## nitrogen vacancy near the Al2O3/Al0.25Ga0.75N(0001) interface, 6.1 Å into the Al0.25Ga0.75N from interface 2, the N face, (000-1), of Al0.25Ga0.75N against Al2O3, at a site bonded to 4 Ga
r2SCAN results
remark: one site in one model; not converged with the cell's size; the same calculation in HSE06 missed its lab check
spacing of the (q/q−1) and (q+1/q) charge transition levels, U_eff = ε(q/q−1) − ε(q+1/q), at q = +2: 0.04 eV